Simulation summary

| compound | symmetry | functional | result |
|---|---|---|---|
| LaInTe2 | Amm2 | DFT-HSE06 | theoretical smallest direct gap 0.62 eV; density ρ 6.77 g/cc; signed distance to the hull of all other phases (positive above) -18 meV per atom |
| Cs2ScGaBr6 | Fm-3m, cubic | r2SCAN+rVV10 | cell volume per atom 35 Å³ per atom |
| LuAlB4 | Cmmm | DFT-r2SCAN | elastic shear modulus 162 GPa; Young's modulus (Y) 377 GPa |
| Ba2AgO2Cl | P63/mmc, hexagonal | r2SCAN+rVV10 | density ρ 4.86 g/cc; signed distance to the hull of all other phases (positive above) 29 meV per atom; cohesive energy 4.71 eV atom⁻¹ |
| ordered Sr0.5Ca0.5Ru2As2 | P4/mmm, tetragonal | DFT-r2SCAN | density ρ 7.27 g/cc; signed distance to the hull of all other phases (positive above) 2 meV per atom; cohesive energy 4.81 eV atom⁻¹; DOS at the Fermi level 0.31 per eV per atom |
| Zr8Co16Sn7C2 | I4/mmm, tetragonal | a learned potential, on a structure that the potential relaxed and DFT didn't | volume of the MLFF-optimized structure without DFT optimization 14.47 Å³ per atom; formation energy from a machine-learning potential on its own relaxed structure without DFT relaxation -0.311 eV atom⁻¹; energy relative to competing phases from a machine-learning potential, on a geometry optimized with the potential but not with DFT 146 meV per atom |
| HP2O2F3 | P-1, triclinic | a learned potential, which relaxed it where DFT didn't | volume from machine-learning force field relaxation without DFT refinement 14.80 Å³ per atom; formation energy (MLIP relaxation, no DFT) -2.017 eV atom⁻¹; energy above hull after MLIP-only relaxation 103 meV per atom |
| LaBiO3 | R3c, rhombohedral | DFT-HSE06 | heat of formation -2.3 eV atom⁻¹ |